DFT results

Task: estimate the r2SCAN meta-GGA result for Sc₆Sn₂C [Fm-3m, No. 225].
Answer: μ_0M_s 0.18 T and spin polarization at the Fermi level 36 %

Q: What does r²SCAN+rVV10 give for C₂₀H₁₄O₄ [P-1, No. 2]?
A: The valence-band hole effective mass at an angle of 10° to a is 21 m₀ and the mh* (5° from b) is 28 m₀.

Task: estimate the r2SCAN meta-GGA result for Sr₂Au₆In [P-3m1, No. 164].
Answer: Vzz(Sr) -1.80 ×10²¹ V/m², EFG asymmetry (Sr) 0.00, Sr quadrupolar coupling constant CQ (absolute value) 13.3 MHz, Sr NQR frequency ν_NQR (highest line) 2.22 MHz, Vzz(In) -1.25 ×10²¹ V/m² and EFG asymmetry (In) 0.00

Task: estimate the r2SCAN meta-GGA result for PrDyCrN₄ [P2₁/m, No. 11].
Answer: average Bader charge of Pr 2.06 e, average Bader charge of Dy 1.99 e, average Bader charge of Cr 1.73 e and average Bader charge of N -1.44 e